In2CdO4 [R3m, no. 160] | SevenNet-0 (machine-learned potential) | single-crystal elastic constant C44 33.58 GPa | polycrystalline Poisson's ratio ν (Hill average) 0.362 | longitudinal sound velocity v_l (polycrystalline) 5.220 km/s | transverse acoustic velocity v_T in polycrystalline form 2.425 km/s | Debye temperature Θ_D from the average sound velocity 333.4 K
TiMn2NiO6 [R3, no. 146] | DFT (PBEsol) | single-crystal elastic constant C44 77.99 GPa | highest spin magnetic moment among all atomic sites 3.703 Bohr magnetons | polycrystalline Poisson's ratio ν (Hill average) 0.310 | longitudinal sound velocity v_l (polycrystalline) 7.446 km/s | transverse acoustic velocity v_T in polycrystalline form 3.905 km/s | Debye temperature Θ_D from the average sound velocity 611.3 K
Sc2FeSn4Ge2 [I4/mmm] | DFT (PBEsol) | single-crystal elastic constant C44 23.68 GPa | polycrystalline Poisson's ratio ν (Hill average) 0.333 | longitudinal sound velocity v_l (polycrystalline) 4.260 km/s | transverse acoustic velocity v_T in polycrystalline form 2.131 km/s | Debye temperature Θ_D from the average sound velocity 258.8 K
Rb3PoF [Pm-3m, no. 221] | DFT (PBEsol) | single-crystal elastic constant C44 11.28 GPa | polycrystalline Poisson's ratio ν (Hill average) 0.234 | longitudinal sound velocity v_l (polycrystalline) 2.729 km/s | transverse acoustic velocity v_T in polycrystalline form 1.608 km/s | Debye temperature Θ_D from the average sound velocity 163.9 K
USb2 [P4/nmm, no. 129] | MACE-MPA-0 (machine-learned potential) | single-crystal elastic constant C44 18.95 GPa | polycrystalline Poisson's ratio ν (Hill average) 0.321
CdCr2GeO6 [R3], on the lattice of CdCr2SnO6 | SevenNet-0 (machine-learned potential) | single-crystal elastic constant C44 50.28 GPa | polycrystalline Poisson's ratio ν (Hill average) 0.302 | longitudinal sound velocity v_l (polycrystalline) 6.038 km/s | transverse acoustic velocity v_T in polycrystalline form 3.215 km/s | Debye temperature Θ_D from the average sound velocity 471.6 K
In2Pd [Fm-3m, no. 225] | HSE06 hybrid DFT | single-crystal elastic constant C44 27.55 GPa | polycrystalline Poisson's ratio ν (Hill average) 0.359 | longitudinal sound velocity v_l (polycrystalline) 3.777 km/s | transverse acoustic velocity v_T in polycrystalline form 1.773 km/s | Debye temperature Θ_D from the average sound velocity 212.5 K
ZnB2O4 [I4/m, no. 87] | MACE-MPA-0 (machine-learned potential) | single-crystal elastic constant C44 10.71 GPa | polycrystalline Poisson's ratio ν (Hill average) 0.168 | longitudinal sound velocity v_l (polycrystalline) 5.101 km/s | transverse acoustic velocity v_T in polycrystalline form 3.223 km/s | Debye temperature Θ_D from the average sound velocity 482.3 K
Mg4Pd3In [P4/mmm] | PET-MAD-S 1.6 (machine-learned potential) | single-crystal elastic constant C44 58.82 GPa | polycrystalline Poisson's ratio ν (Hill average) 0.335 | longitudinal sound velocity v_l (polycrystalline) 4.281 km/s | transverse acoustic velocity v_T in polycrystalline form 2.133 km/s | Debye temperature Θ_D from the average sound velocity 277.0 K
CaAgTeF [P4/nmm] | PET-MAD-S 1.6 (machine-learned potential) | single-crystal elastic constant C44 26.62 GPa | polycrystalline Poisson's ratio ν (Hill average) 0.317 | longitudinal sound velocity v_l (polycrystalline) 3.935 km/s | transverse acoustic velocity v_T in polycrystalline form 2.036 km/s | Debye temperature Θ_D from the average sound velocity 246.2 K
In6GaAlN8 [P3m1] | GFN1-xTB (tight binding) | single-crystal elastic constant C44 26.69 GPa | polycrystalline Poisson's ratio ν (Hill average) 0.322 | empirically predicted hardness H_V 4.979 GPa | longitudinal sound velocity v_l (polycrystalline) 4.646 km/s | transverse acoustic velocity v_T in polycrystalline form 2.379 km/s | Debye temperature Θ_D from the average sound velocity 314.9 K
PbCoLa [P4/nmm, no. 129] | DFT-LDA | single-crystal elastic constant C44 -3.08 GPa | highest spin magnetic moment among all atomic sites 0.705 Bohr magnetons | magneto-crystalline anisotropy energy per atom (positive values indicate an easy axis) -0.164 meV per atom | MAE per unit volume (positive for easy-axis anisotropy) -1.130 MJ/m³ | atomic orbital magnetic moment (most magnetic element) 0.086 Bohr magnetons